Q: What does PBE give for tetragonal Hf5CN4 (I4/m) (in the Ti5CN4 lattice)?
A: The density of states at the Fermi energy is 0.194 states/eV per atom.

Task: estimate the PBE result for cubic tantalum niobium carbide Ta3NbC4 (Pm-3m) (+0.8% (001) biaxial strain).
Answer: density of states at the Fermi energy 0.351 states/eV per atom, strain energy per atom 2.628 meV atom⁻¹ and mean in-plane stress (negative in compression) 4.915 GPa

Task: estimate the PBE result for orthorhombic iridium molybdenum oxide IrMoO4 (Cmmm) (at a pressure of 15 GPa) (remark: not the ground state).
Answer: density of states at the Fermi energy 0.350 states/eV per atom, spin polarization around the Fermi energy 23.13 % and maximum local spin moment 0.546 μ_B

Q: What does r2SCAN give for tetragonal Sn2CGe (P-4m2) (at a pressure of 6 GPa)?
A: The density of states at the Fermi energy is 0.083 states/eV per atom.

Q: What does PBE give for NaCl-type molybdenum mononitride?
A: The density of states at the Fermi energy is 0.887 states/eV per atom and the average band velocity magnitude at EF is 5.853 10⁵ m/s.

Q: What does PBE give for PtCo3GeSi3 (Pm)?
A: The density of states at the Fermi energy is 0.324 states/eV per atom.

Task: estimate the PBE result for Ag4PdNiSn2 (P-4m2) (+3% shear strain between [001] and [110]) (remark: doubtful).
Answer: density of states at the Fermi energy 0.453 states/eV per atom

Task: estimate the rev-vdW-DF2 result for tetragonal Cd4YPO4 (P4/mmm) (+0.8% (001) biaxial strain) (remark: doubtful: the k-mesh, or the interpolation on it, may be too coarse).
Answer: density of states at the Fermi energy 0.011 states/eV per atom

Task: estimate the PBE result for KRbFe4As4 (Cmmm).
Answer: density of states at the Fermi energy 0.880 states/eV per atom, spin polarization around the Fermi energy -70.47 % and maximum local spin moment 0.942 μ_B

Task: estimate the LDA result for rock salt gallium(III) arsenide.
Answer: density of states at the Fermi energy 0.552 states/eV per atom, average band velocity magnitude at EF 9.646 10⁵ m/s and energy relative to zinc blende 277.2 meV atom⁻¹

Q: What does PW91 give for hexagonal GeSe (germanium monoselenide) (P63/mmc)?
A: The density of states at the Fermi energy is 0.136 states/eV per atom.

Q: What does LDA give for tetragonal AuCs2AsCl6 (P4/mmm) (remark: doubtful: the k-mesh, or the interpolation on it, may be too coarse)?
A: The density of states at the Fermi energy is 0.126 states/eV per atom.

Experimentally, CoFe (Pm-3m) has an ordered moment of 2.9 μB (for Fe, ordered alloy, neutron diffraction and magnetometer).
Task: estimate the PBEsol result for orthorhombic CoFe intermetallic (Cmm2).
Answer: density of states at the Fermi energy 1.045 states/eV per atom, spin polarization around the Fermi energy -64.49 % and maximum local spin moment 2.517 μ_B

Q: What does PBEsol give for α-molybdenum disilicide?
A: The density of states at the Fermi energy is 0.083 states/eV per atom.

Q: What does PBEsol give for tetragonal strontium hafnium bismuth antimonide SrHfBi2Sb4 (P4/mmm) (at a pressure of 1 GPa) (remark: doubtful: the k-mesh, or the interpolation on it, may be too coarse)?
A: The density of states at the Fermi energy is 0.732 states/eV per atom.

Q: What does PBEsol give for tetragonal calcium titanium vanadium oxide Ca2TiVO6 (P4/mmm) (remark: doubtful)?
A: The density of states at the Fermi energy is 0.271 states/eV per atom and the maximum local spin moment is 0.339 μ_B.